Computed values

| formula | case | functional | off-centre displacement of the La atom at charge +1 [Å] |
|---|---|---|---|
| monoclinic ZrO2 | La_Zr defect | HSE06 | 0.15 |